{"compound": "Sn2S3Se", "space_group": "No. 156", "method": "PBE0@PBE", "computed minimum vertical band gap [eV]": 2.715}